compound  space group  case  method  remark  isotropic ¹³C hyperfine coupling constant [MHz]  dipolar ¹³C hyperfine coupling constant T (A∥ = a_iso + 2T) [MHz]
carbon  Fd-3m  substitutional In, charge +1, spin 1, about C3v symmetry, nucleus: C with 4 C at 1.48 to 1.56 Å, 1.48 Å from the atom with the most spin, mean of 3 alike  r2SCAN on HSE06 geometries  in a test radical the isotropic part was over 25% off the all-electron value  -6.69  1.10
4H-silicon carbide  P63mc  Si-site Ca, 4H polytype, charge -1, spin 1/2, on the quasi-cubic site of Si, about Cs symmetry, nucleus: C with 3 Si at 1.84 to 1.86 Å and 1 Ca at 2.23 Å, with the most spin  r2SCAN on HSE06 geometries  in a test radical the isotropic part was over 25% off the all-electron value  106  57.6